DFT results

| compound | space group | case | theory | remark | result |
|---|---|---|---|---|---|
| Sc + Kr system (two neutral atoms in free space) | - | lowest electronic state found, head-on collision, by centre-of-mass energy | scalar-relativistic PBE0 | not checked against measurements | r_min(E = 1000 eV) 0.549 angstrom; r_min(E = 3000 eV) 0.3801 angstrom |
| amorphous MoO₃ with an OH density of 4.1 nm⁻², as a model of native Mo oxide | - | HfCl4 adsorbed on a full inhibitor layer of butylphosphonic acid (bound by BuPO3H2 + OH* → PC4H10O3* + H2O; 3.4 per nm²), 1.46 nm² cell | r²SCAN+rVV10 | a structure isn't fully relaxed; one patch of a glass that a learned potential made | shortest distance from the molecule's Cl to the surface's H 2.05 angstrom; closest approach of the molecule's Hf to any inhibitor O atom 2.09 angstrom; precursor Hf height above the top non-hydrogen atom of the undisturbed layer -1.8 angstrom; total Bader charge of the adsorbed molecule -0.07 e |
| Si₃N₄/Si(111) | - | N atom (bonded to 1 H at 1.02 Å and 3 Si at 1.82 to 1.88 Å; 5.2 Å into the amorphous Si3N4 from the interface) in a stack | r²SCAN ΔSCF on HSE06 geometries | atoms' shifts narrowly missed their lab check; one small model of the interface | N 1s core-level shift with respect to the mean binding energy in the a-Si₃N₄ interior 2.07 eV |
| amorphous InGaZnO₄ surface at a coverage of 6.9 OH per nm² | - | C atom (in C3H8AlO2; bonded to H, O and 2 C) of the adsorbed product of the step O-AlMe(OiPr)* + H2O → O-Al(OH)(OiPr)* + CH4 (earlier: AlMe2(OiPr) monomer binds at O-H and loses Me as CH4), coverage 0.86 per nm² | HSE06 ΔSCF on r²SCAN+rVV10 geometries | its lab check passed, but had no case like this; one small patch, and a learned potential made the glass; the surface is metastable, as it has a lower form; the product may have lower forms | C 1s core ionization energy (relative to the vacuum level of the surface with no adsorbate, calibrated using one experimental peak) 291.58 eV |
| fluorinated wurtzite ZnO(10-10), with 11.9 F per nm² | - | reaction Zn* + F* + HNMe2(g) → Zn(NMe2)* + HF(g) at a top Zn atom (originally bonded to 4 F and 1 O), 1.34 nm² cell | rev-vdW-DF2//r²SCAN+rVV10 | not checked against measurements; the surface is metastable, as it has a lower form | energy change on ligand uptake -0.01 eV |
| gaseous TiHCl | - | name: chlorohydridotitanium | ωB97M-V without VV10//ωB97X-D3(BJ) | - | permanent dipole moment (PDM) 3.28 D |
| Cu | Fm-3m | B-F pair (interstitial B and F on Cu's site), 108-site supercell | r2SCAN | not checked against measurements; the lone B has another site of nearly the same energy; the interaction reaches far, so further shells and periodic images may matter; only an order of magnitude, with no vibrational entropy | log10 of the equilibrium association constant K = [XY]/([X][Y]) in dilute solution at 100 °C (pair and free-solute concentrations per host atom) 12.8; log10 of the equilibrium association constant K = [XY]/([X][Y]) in dilute solution at 400 °C (pair and free-solute concentrations per host atom) 6.8 |
| Si | - | N–N complex (N_Si–N_Si), charge 0 | r2SCAN | such values missed their lab check; one k-point can split like atoms by about 0.3 eV; the frozen core may make Si's shifts 10 to 20% too large | mean initial-state Si 2p binding energy shift of 6 atoms at 2.7 Å from the defect centre, relative to the pristine crystal 0.81 eV; mean initial-state Si 2p binding energy shift of 2 atoms at 3.8 Å from the defect centre, relative to the pristine crystal 0.11 eV; mean initial-state Si 2p binding energy shift of 6 atoms at 4.9 Å from the defect centre, relative to the pristine crystal -0.14 eV |
| InAs (F-43m) with Mg replacing 1.56% of the In atoms (2.8×10²⁰ cm⁻³) | - | periodic array of neutral dopants, at the undoped r2SCAN+rVV10 lattice, no spin-orbit coupling | r2SCAN | not checked against measurements | ratio of free-hole concentration to dopant concentration 1 |
| polar Pca2₁ phase of HfO₂ with 3.12 cat.% Al and 3.12 cat.% Nb | - | stress-free, one quasi-random Hf30AlNbO64 cell | r²SCAN+rVV10 | - | effective coordination number of aluminum 5.5; mean bond distance of Al to its bonded neighbours 1.967 angstrom; effective coordination number of hafnium 6.7; mean bond distance of Hf to its bonded neighbours 2.128 angstrom; effective coordination number of niobium 6.5; mean bond distance of Nb to its bonded neighbours 2.042 angstrom |
| amorphous Ga-Zn oxide (Ga:Zn = 5:1) | - | O atom (bonded to 3 Ga; 3.75 Å from the defect) at interstitial H (charge -1; as a hydroxyl; nearest metals Ga at 2.3 Å, Zn at 2.4 Å, Ga at 2.5 Å, Ga at 2.6 Å and Ga at 2.7 Å) | r2SCAN | such values missed their lab check; a learned potential made the glass; metals trap two of the electrons, and in HSE06 such forms are almost never as stable as charge +1; includes a lasting rearrangement of the glass | oxygen-17 quadrupolar coupling C_Q 6.52 MHz; asymmetry parameter η of the electric field gradient tensor 0.36 |
| AlCl3 adsorbed on bare Si0.5Ge0.5(100), with buckled dimers (p(2×2)) | - | coverage 0.82 per nm², intact | r²SCAN+rVV10 | one random arrangement of the alloy | adsorbate charge state from Bader charge analysis (net charge, electron gain negative) -0.13 e; change in vacuum level on adsorption 0.53 eV |